Simulation summary

crystal & symmetry & system & method & remark & result \\
\hline
HI adsorbed on Co/Si-terminated CoSi(100) & - & - & rev-vdW-DF2 & this method missed its lab check & energy of adsorption (negative = exothermic) -0.77 eV \\
CH3CHCHCH* ⟶ CH3CCHCH* + H* at the Si-terminated (011) facet of PtSi (lattice constants b < a < c) & - & - & RPBE//rev-vdW-DF2 & not checked against measurements & reaction energy relative to isolated adsorbed species, without coadsorbate interactions 0.19 eV \\
p(2×2)-O/Ir(111) (0.25 ML, fcc hollow) & - & surface Ir atom (bonded to 9 Ir, and to N of the adsorbate; 1.0 Å below the adsorbate-free surface's top heavy atom; one of 2 alike) beside intact adsorbed Zr(NMe2)4, adsorbed at a surface density of 0.98 × 10¹⁴ per cm² & r2SCAN on r2SCAN+rVV10 geometries & - & Bader atomic charge q(Ir) in the electronic ground state 0.16 e; net Bader charge of the core-ionized iridium atom, core-hole charge included -0.01 e \\
hydroxylated α-cristobalite SiO2(101) (single silanols, 4.9 OH/nm²) & - & band of the antisymmetric Si-O stretch of O bonded to two Si (one mode per cell) at the reacting site after the step O-H* + Si(nPr)Cl3 → O-SiCl3* + C3H8, supercell cross-section 1.6 nm² & rev-vdW-DF2 & such values missed their lab check in r2SCAN+rVV10; the product may have lower forms & harmonic normal-mode frequency 1080 cm-1 \\
amorphous InGaZnO_x (In/Ga/Zn molar ratio 1/3/6) & - & 84 O atoms, pristine structure from quench run 2 & LAK on r2SCAN geometries & such values missed their lab check; a learned potential made the glass & ¹⁷O C_Q magnitude averaged over all sites 3.07 MHz; mean absolute ¹⁷O quadrupolar coupling constant C_Q over the 31 sites coordinated by 3 metal atoms 4.24 MHz; mean absolute ¹⁷O quadrupolar coupling constant C_Q over the 52 sites coordinated by 4 metal atoms 2.37 MHz \\
the first intermediate in the aqueous cleavage of the Si-Si bond of Si(OH)3-SiH3 (a cluster model of silicon) by OH⁻ & - & 1 further explicit water, etchant at 1 mol/L, associative path; at this point: adduct & B3LYP-D4/C-PCM & - & Si–Si(leaving group) distance 2.367 Å \\
free-standing (-101) slab of monoclinic (P21/c) HfO2 with 8 cation layers & - & NH3 uptake: 3 per 35 Å² per face & r2SCAN+rVV10 & not checked against measurements; some molecules are loosely bound and turn easily; sensitive to the arrangement of H & average bond length of OH bonded to 1 cation on the surface with the lower vacuum level 2.13 Å; atoms-in-molecules (AIM) charge averaged over OH species bonded to 1 cation on the face with the lower-lying vacuum level -0.72 e \\
aqueous conversion of [TaO(OH)4(H2O)]⁻ (distorted octahedral, singlet) to [TaO(OH)4]⁻ (trigonal bipyramidal, singlet) & - & any H2O consumed or released counted as liquid water & PBE0-D3(BJ)/SMD//B3LYP-D4 with no outer waters & not checked against measurements & standard Gibbs energy change (ΔG°, 25 °C) -6.9 kJ/mol \\
adsorbed O atom on O-precovered Ru(0001), precoverage 3.9 × 10¹⁴ cm⁻² & - & cell cross-section 1.02 nm^2 & rev-vdW-DF2 & this method missed its lab check on clean surfaces & formation energy with H2O(g) and H2(g) as reference states -0.09 eV; coverage-induced change in adsorption energy from the clean surface (positive if weaker) 0.54 eV \\
the Σ33 (225)[1-10] symmetric tilt grain boundary in rock-salt MgO & - & - & r2SCAN & not checked against measurements & work of separation relative to the crystal's relaxed free surfaces 4.27 J/m²; work of separation of the perfect crystal along the grain boundary planes 6.86 J/m² \\
Ge(100)-(2×1), with one H on each dimer atom & - & reaction Ge-H* + AlMe2(OiPr) → Ge-AlMe(OiPr)* + CH4 (ligand exchange on a hydrogen-ended surface), 1.28 nm² cell & transition-state theory on ωB97M-V//r2SCAN+rVV10 & not checked against measurements & log10 of the rate coefficient in s⁻¹ for crossing the barrier out of the adsorbed state at 100 °C -4.8; log10 of the rate coefficient in s⁻¹ for crossing the barrier out of the adsorbed state at 200 °C -1.1; log10 of the rate coefficient in s⁻¹ for crossing the barrier out of the adsorbed state at 300 °C 1.4; log10 of the rate coefficient in s⁻¹ for crossing the barrier out of the adsorbed state at 400 °C 3.1 \\
Mo((CH3)3CNH2)((CH3)3CN)(NH) adsorbed on Mo/N-terminated β-Mo2N(001) & - & - & RPBE//rev-vdW-DF2 & the same calculation in rev-vdW-DF2 missed its lab check & E_f (vs. Mo(s), CH4(g), NH3(g), H2(g)) 6.92 eV \\
Al(C2H5)2(MeCp) adsorbed on Al/Sc-terminated Al3Sc(111) & - & - & rev-vdW-DF2 & this method missed its lab check on binding energies & harmonic free energy of adsorption at 10 Pa and 200 °C -0.23 eV; harmonic free energy of adsorption at 10 Pa and 300 °C 0.07 eV; harmonic free energy of adsorption at 10 Pa and 400 °C 0.37 eV \\
gaseous NbCl3⁻ & - & quartet, anion of: niobium trichloride & ωB97X-D3(BJ) & - & harmonic wave number ν̃ of vibration 1 of 6 in order of increasing energy 46 cm-1; harmonic wave number ν̃ of vibration 2 of 6 in order of increasing energy 78 cm-1; harmonic wave number ν̃ of vibration 3 of 6 in order of increasing energy 78 cm-1; harmonic wave number ν̃ of vibration 4 of 6 in order of increasing energy 306 cm-1; harmonic wave number ν̃ of vibration 5 of 6 in order of increasing energy 356 cm-1; harmonic wave number ν̃ of vibration 6 of 6 in order of increasing energy 356 cm-1 \\
InGaZnO4 in the amorphous phase & - & In atom (neighbours O at 2.12, 2.17, 2.19, 2.31 and 2.63 Å; H at 1.78 Å; nearest metal Zn at 3.08 Å; 1.78 Å from the defect) at an O vacancy holding one H (charge +1; as H on metal; the missing O was bonded to 1 In, 1 Ga and 1 Zn; nearest metals In at 1.9 Å, Ga at 2.3 Å, Zn at 2.4 Å, In at 2.8 Å and In at 3.4 Å) & r2SCAN & such values missed their lab check, which had only other elements; a learned potential made the glass & indium-115 quadrupolar coupling C_Q -298 MHz; EFG asymmetry parameter η 0.79 \\
hydrolytic Si–N scission mediated by aqueous H2SO4 in a Si(NH2)3-NHSiH3 cluster representing silicon nitride & - & associative mechanism, 3 additional explicit waters, preformed etchant complex at 1 mol/L & LC-ωPBE-D3(BJ)/SMD//B3LYP-D4 & this method missed its lab check & Gibbs free energy of the reactant complex relative to the separated reactants at 25 °C -43.7 kJ/mol; ΔG of TS1 for Si-O bond formation at 25 °C with respect to the separate reactants -37.7 kJ/mol; G(first intermediate, adduct) − G(separated reactants) at 25 °C -70.6 kJ/mol; relative free energy at 25 °C of the adduct formed as the second intermediate, with the sum of the isolated reactants set to zero -97.2 kJ/mol; Gibbs free energy change at 25 °C from the isolated reactants to the third transition state (transfer of hydrogen) -95.2 kJ/mol; Gibbs free energy change for forming the third intermediate (adduct) from the isolated reactants at 25 °C -113.6 kJ/mol \\
TiO2 in the rutile structure with Al on 2 of the Ti sites and 1 O site left vacant in 16 formula units & - & lowest arrangement found, (001) film clamped to the lattice of RuO2, space group Fmm2, the ideal rutile cell's axes a ≤ b, single domain at 0 K and fixed strain & LDA & the same calculation in r2SCAN+rVV10 missed its lab check; the rutile cell can't hold a distortion that may lower it; functionals disagree over twofold along one direction; functionals disagree on whether it's polar; the cell is polar, so this may be a frozen ferroelectric's response; undoped rutile TiO2 comes out much too soft & Tr(ε_static)/3 132; static dielectric constant ε_s normal to the film plane 266; static k-value in the a direction 65.6; static dielectric constant along b 65.6; c-axis static dielectric constant 266 \\
electron-impact cracking of CoF2(OH) gas to CoF(OH)⁺ + F + 2e⁻ & - & - & B2GP-PLYP-D3(BJ)//ωB97X-D3(BJ) & not checked against measurements & thermochemical onset at 0 K 13.16 eV \\
the Al adatom on Al/Ta-terminated D022 Al3Ta(112) & - & ideal cut & r2SCAN & not checked against measurements; uses lower magnetic states in which it wasn't relaxed & Vineyard prefactor for hopping across [11-1] 3.1 THz; size of the imaginary frequency along the reaction coordinate at the transition state, jump across [11-1] 2.6 THz \\
a-HfO2 on a-InGaZnO4 & - & O atom (bonded to 1 H at 0.97 Å and 2 Hf at 2.23 to 2.25 Å; bonded to the added H; at the interface) at interstitial H (charge +1; 0.4 Å into the amorphous HfO2 from the interface) in a stack & PBEsol ΔSCF on HSE06 geometries & atoms' shifts narrowly missed their lab check; one small model of the interface; includes a wider rearrangement of the stack & O 1s CLS vs. the same atom with the defect absent 1.39 eV; ΔE_B^initial(O 1s) vs. the same atom without the defect 0.71 eV; contribution of final-state screening to the oxygen 1s XPS shift compared with the same atom without the defect 0.68 eV \\
bare Mo(110) surface & - & C atom (bonded to 3 H and O; one of 4 alike) of intact adsorbed Hf(OMe)4, adsorbed at a surface density of 0.89 × 10¹⁴ per cm² & r2SCAN+rVV10 & - & minimum C–H bond length 1.09 Å; C-H bond length (max) 1.10 Å; C–O bond length 1.42 Å; height above the topmost non-hydrogen atom of the adsorbate-free surface 3.2 Å \\
reaction Ni(Me-amd)2(g) → Ni(s) + 2 CH3NCCH2(g) + 2 HCN(g) + 3 H2(g) & - & Me-amd: N,N'-dimethylacetamidinate & RPBE//rev-vdW-DF2 & this method missed its lab check, putting depositions too far uphill & electronic energy change of the reaction, ΔE 5.05 eV; reaction free energy ΔG(T = 200 °C, p_i = 1 bar for each gas) -0.07 eV; reaction free energy ΔG(T = 300 °C, p_i = 1 bar for each gas) -0.94 eV; reaction free energy ΔG(T = 400 °C, p_i = 1 bar for each gas) -1.82 eV \\
rhenium & P6_3/mmc, no. 194 & I3 stacking fault, also called T2, on the (0001) plane & PBEsol on r2SCAN geometries & not checked against measurements & planar fault energy 53.9 mJ/m² \\
isolated neutral Mg–K atom pair & - & ΔE = E_pair − ΣE_atom, lowest electronic state identified & scalar-relativistic ωB97M-V & not checked against measurements & pair potential V(r) at r = 0.9 Å 101.6 eV; pair potential V(r) at r = 1 Å 73.22 eV; pair potential V(r) at r = 1.1 Å 51.95 eV; pair potential V(r) at r = 1.2 Å 36.51 eV; pair potential V(r) at r = 1.3 Å 25.73 eV; pair potential V(r) at r = 1.4 Å 18.39 eV \\
beta-silicon nitride & - & N-site O (O(N)), nitrogen site having 3 silicon neighbours, mean distance 1.73 Å, excess of spin-up over spin-down worth 1 μB at charge 0 and 0 μB at charge -1 & HSE06 & one charge is never the lowest (negative U); such values missed their lab check & PL band width W(0 K) for hole capture by the -1 state 0.63 eV \\
amorphous Al2O3 with 7.2 OH per nm² & - & reaction pyrrole → NC4H4* + H* (by N-H scission), 1.11 nm² cell & ωB97M-V//r2SCAN+rVV10 & not checked against measurements; one patch of a glass that a learned potential made; the slab has a lower form & adsorbed-product state energy with respect to the isolated reactants 0.20 eV \\
amorphous InGaZnO_x (In/Ga/Zn molar ratio 2/1/3) & - & In atom (bonded to 6 O; 3.65 Å from the defect) at interstitial H (charge -1; as H on metal; nearest metals Ga at 1.6 Å, Ga at 2.0 Å, Zn at 2.6 Å, Zn at 3.1 Å and In at 3.3 Å) & HSE06 on r2SCAN geometries & such values missed their lab check, which had only other elements; a learned potential made the glass; usually not the lowest form at this charge & indium-115 quadrupolar coupling C_Q -132 MHz \\
amorphous gallium-zinc oxide (1:2 Ga:Zn) & - & Zn atom (with a share of the trapped electrons; neighbours O at 1.98, 2.00 and 2.07 Å; nearest metal Ga at 2.35 Å; 5.37 Å from the defect) at an O vacancy holding one H (charge -1; as H on metal; the missing O was bonded to 2 Ga and 1 Zn; nearest metals Zn at 1.6 Å, Ga at 1.8 Å, Zn at 3.0 Å, Ga at 3.2 Å and Zn at 3.3 Å) & LAK ΔSCF on r2SCAN geometries & not checked against measurements; a learned potential made the glass; metals trap two of the electrons, and in HSE06 such forms are almost never as stable as charge +1; without the cell's charged background, about 0.2 eV higher per unit of positive charge & Zn 2p XPS binding energy shift vs. the mean over Zn atoms in the defect-free film -0.18 eV \\
pristine Cu(111) & - & reaction HfCp(NMe2)3 → Hf(C5H5)(NMe2)2* + NMe2* (HfCp(NMe2)3 = (cyclopentadienyl)tris(dimethylamido)hafnium) at a full inhibitor layer of CF3COOH (bound by CF3COOH → C2O2F3* + ½ H2; 6.1 per nm²), less one molecule per cell,, simulation cell cross-section 1.48 nm² & rev-vdW-DF2//r2SCAN+rVV10 & not checked against measurements; a surface atom is drawn up, over an unknown barrier; from a constrained structure, not a true saddle; the inhibitors move aside, over an unknown barrier & ΔE‡ relative to the separated reactants 0.80 eV; shift of the transition-state energy by the inhibitor, inhibited less uninhibited surface, each at its best site 1.00 eV \\
protolysis reaction WF6(g) + HN(CH3)2(g) → W(N(CH3)2)F5(g) + HF(g) & - & - & ωB97X-D3(BJ) & - & R_W–F (reacting bond in reactant 1) 1.84 Å; Mayer bond order of the first reactant's reacting tungsten–fluorine bond 1.09; first reactant's Hirshfeld charge on tungsten 0.99 e; d(H–N) of the reacting bond in the second reactant 1.01 Å; MBO(H–N) for the reacting bond in the second reactant 0.98 \\
zincblende AlN with 33.3% Ga cation substitution & - & unstressed, disorder represented by a single Al32Ga16N48 quasirandom cell & r2SCAN+rVV10 & - & ECN(Al) 4.0; mean bond length around Al 1.890 Å; ECN(Ga) 4.0; mean bond length around Ga 1.944 Å; ECN(N) 4.0; mean bond length around N 1.906 Å \\
product complex (PC) for the ligand exchange GaF3(g) + AlH(CH3)2(g) → GaHF2(g) + Al(CH3)2F(g) & - & S = 0 & PW6B95-D3(BJ)//ωB97X-D3(BJ) & not checked against measurements & ΔH(298 K) relative to separated reactants -320.2 kJ/mol \\